diamond cubic Si (Fd-3m), As on Si's site next to interstitial C, charge -1, atom: C with 2 Si at 1.81 to 1.82 Å and 1 As at 1.88 Å, part of the defect
functional: r2SCAN ΔSCF
remark: such values missed their lab check; one k-point can split like atoms by about 0.3 eV
C 1s BE shift referenced to the carbon-on-silicon defect with charge 0: -2.57 eV
initial-state C 1s binding-energy shift with respect to the C_Si defect with charge 0: -2.38 eV
C 1s XPS shift due to final-state effects (referenced to carbon substituting for silicon in the 0 charge state): -0.19 eV

Mo(110)-(2×1) with 0.5 ML of O in threefold hollow sites, C atom (in C5H7O2; bonded to O and 2 C; one of 2 alike) of reacted acetylacetone (enol) (split into C5H7O2 (on Mo) and H (on Mo)), adsorbate coverage of 0.89 per nm²
functional: RPBE ΔSCF on r2SCAN+rVV10 geometries
remark: not checked against measurements; other products may be lower
core-level C 1s binding-energy shift (relative to C bonded to O and 2 C in gaseous Hacac, 1.25, 1.43 and 1.50 Å from its heavy neighbours, after adding the adsorbate-free surface's work function): -2.45 eV

4H-carborundum, B at an interstitial site, 4H polytype, charge +3, atom: C with 1 B at 1.74 Å and 4 Si at 1.93 to 2.05 Å, 1.7 Å from the defect
functional: HSE06 ΔSCF on r2SCAN geometries
remark: such values missed their lab check
C 1s BE shift referenced to the same crystallographic site in the pristine host: 2.20 eV
C 1s BE shift referenced to the mean over C sites in the pristine host: 2.23 eV

bare α-Al2O3(0001), C atom (bonded to H and 2 C) of intact adsorbed hexafluoroacetylacetone (enol), coverage 0.73 per nm²
functional: HSE06 ΔSCF on r2SCAN+rVV10 geometries
remark: not checked against measurements; at best metastable, as a reacted form is lower; a bond of the surface opens
shift in carbon 1s binding energy from that of carbon bonded to hydrogen and 2 carbon atoms in hexafluoroacetylacetone vapour: -1.66 eV

SiO2(101) (α-cristobalite, single SiOH: 4.9 nm⁻²), C atom (in C8H13HfO; bonded to 3 H and Hf) of the adsorbed product of the step O-H* + Hf(MeCp)2Me(OMe) → O-Hf(MeCp)Me(OMe)* + MeCpH, adsorbate coverage of 0.61 per nm²
functional: PBEsol ΔSCF on r2SCAN+rVV10 geometries
remark: not checked against measurements; the product may have lower forms
core-level C 1s binding-energy shift (relative to C bonded to 3 H and Hf in gaseous Hf(MeCp)2Me(OMe)): 0.38 eV

hydroxylated (-111) face of monoclinic-phase HfO2 bearing 2.3 terminal and 2.3 bridging OH groups per square nanometer, C atom (in C6H18HfN3O3; bonded to 2 H, N and O) of the adsorbed product of the step O-Hf(NMe2)3* + O3 → O-Hf(NMe2)2(NMeCH2-OOOH)* (earlier: Hf(NMe2)4 binds at O-H and loses NMe2 as HNMe2), adsorbate coverage of 0.76 per nm²
functional: r2SCAN ΔSCF on r2SCAN+rVV10 geometries
remark: not checked against measurements; the product may have lower forms
C 1s binding energy shift relative to C bonded to 3 H and one N in gas-phase TDMAH: 0.75 eV
carbon 1s chemical shift (initial-state part, relative to carbon bonded to 3 H and N in TDMAH vapour): 1.96 eV
final-state contribution to the C 1s binding energy shift relative to C bonded to 3 H and N in gas-phase Hf(NMe2)4: -1.21 eV

β-trisilicon tetranitride (#176), pair made of Ge incorporated on the Si sublattice and C incorporated on the N sublattice, charge -1, on the N site with 3 Si at 1.73 to 1.74 Å, atom: C with 2 Si at 1.73 Å and 1 Ge at 1.80 Å, part of the defect
functional: PBEsol ΔSCF on r2SCAN geometries
remark: such values missed their lab check
C 1s BE shift referenced to the carbon-on-silicon defect with charge 0: -8.29 eV

hydroxylated monoclinic ZrO2(-111), with 4.5 bridging OH per nm², C atom (in C4H12NSi; bonded to 3 H and C; one of 2 alike) of the adsorbed product of the step O-H* + SiH2(NEt2)2 → O-SiH2(NEt2)* + HNEt2, coverage 0.75 per nm²
functional: PBEsol ΔSCF on r2SCAN+rVV10 geometries
remark: not checked against measurements; the product may have lower forms
core-level C 1s binding-energy shift (relative to C bonded to 3 H and C in gaseous SiH2(NEt2)2): -0.63 eV

a-InGaZnO4 (6.9 OH/nm²), C atom (bonded to 3 H and Al; C-Al 1.95 Å) of intact adsorbed AlMe2Cl, adsorbate coverage of 0.86 per nm²
functional: r2SCAN ΔSCF on r2SCAN+rVV10 geometries
remark: not checked against measurements; one small patch, and a learned potential made the glass; the surface is metastable, as it has a lower form; a bond of the surface opens
C 1s CLS (reference: C bonded to 3 H and Al in AlMe2Cl gas): -1.74 eV
initial-state part of the C 1s shift (relative to C bonded to 3 H and Al in gaseous AlMe2Cl): -0.94 eV
final-state (screening) part of the C 1s shift (relative to C bonded to 3 H and Al in gaseous AlMe2Cl): -0.80 eV

(2×2)-O/Ru(0001) (0.25 ML, hcp hollow), C atom (in C9H9O3Ru; bonded to 2 H, C and Ru; C-C 1.43 Å, C-Ru 2.23 Å) of the adsorbed product of the step Ru(dmbd)(CO)3 → C9H9O3Ru* + H* (Ru(dmbd)(CO)3 dissociates at a C-H bond of one of the diene's methyls; dmbd = 2,3-dimethylbutadiene), adsorbate coverage of 0.99 per nm²
functional: PBEsol ΔSCF on r2SCAN+rVV10 geometries
remark: not checked against measurements; the product may have lower forms
core-level C 1s binding-energy shift (relative to C bonded to 2 H, C and Ru in gaseous Ru(dmbd)(CO)3, after adding the adsorbate-free surface's work function): -1.15 eV

bare W(110), C atom (bonded to 3 H and S) of intact adsorbed MeSH, coverage 0.88 per nm²
functional: r2SCAN ΔSCF on r2SCAN+rVV10 geometries
remark: not checked against measurements; at best metastable, as a reacted form is lower
core-level C 1s binding-energy shift (relative to C bonded to 3 H and S in gaseous MeSH, after adding the adsorbate-free surface's work function): -1.67 eV
initial-state part of the C 1s shift (relative to C bonded to 3 H and S in gaseous MeSH, after adding the adsorbate-free surface's work function): 1.36 eV
final-state (screening) part of the C 1s shift (relative to C bonded to 3 H and S in gaseous MeSH, after adding the adsorbate-free surface's work function): -3.03 eV

bare Ir(111), C atom (bonded to 3 H and C; C-C 1.52 Å; 3.0 Å above the adsorbate-free surface's top heavy atom) of intact adsorbed AlEt3, coverage 0.98 per nm²
functional: PBEsol ΔSCF on r2SCAN+rVV10 geometries
remark: not checked against measurements; partly dissociated, with a bond stretched by over 18%
core-level C 1s binding-energy shift (relative to C bonded to 3 H and C in gaseous AlEt3, after adding the adsorbate-free surface's work function): -0.70 eV

wurtzite aluminium nitride, C at an interstitial site, charge -2, atom: C with 1 N at 1.54 Å and 4 Al at 1.80 to 2.01 Å, part of the defect
functional: HSE06 ΔSCF on r2SCAN geometries
remark: such values missed their lab check
C 1s BE shift referenced to the carbon-on-nitrogen defect with charge -1: -0.11 eV

pristine Cu(111), C atom (bonded to 3 H and C) of intact adsorbed BuOH, adsorbate coverage of 1.14 per nm²
functional: PBEsol ΔSCF on r2SCAN+rVV10 geometries
remark: not checked against measurements; the hole is probably overscreened in this small cell
core-level C 1s binding-energy shift (relative to C bonded to 3 H and C in gaseous BuOH, after adding the adsorbate-free surface's work function): -0.98 eV

bare RuAl(110), C atom (bonded to 2 O and C, and to Ru of the surface) of intact adsorbed EtCOOH, coverage 1.00 per nm²
functional: PBEsol ΔSCF on r2SCAN+rVV10 geometries
remark: not checked against measurements
C 1s binding energy plus adsorbate-free surface work function, minus the 1s binding energy of C bonded to 2 O and C in gaseous propionic acid: -3.30 eV

bare TiN(100) surface, C atom (in C2F3O2; bonded to 2 O and C) of reacted CF3COOH (split into C2F3O2 (on Ti) and H (on N)), adsorbate coverage of 0.86 per nm²
functional: PBEsol ΔSCF on r2SCAN+rVV10 geometries
remark: not checked against measurements; other products may be lower
binding-energy shift ΔE_B of the C 1s level from that of C bound to 2 O and one C in gaseous CF3COOH after addition of the adsorbate-free surface's work function φ: -5.75 eV